Crystal & Space group & Method & Highest phonon frequency ω_max [cm⁻¹] & Highest Γ-point LO phonon wavenumber [cm⁻¹] & Mean vibrational frequency [cm⁻¹] & TD derived from the average phonon frequency [K] & Width of the largest phonon bandgap [cm⁻¹] & ZPVE [meV per atom] \\
\hline
Ba2Se3 & Cmc2_1 & r2SCAN+rVV10 & 213 & 213 & 100 & 192 & 20 & 18.6 \\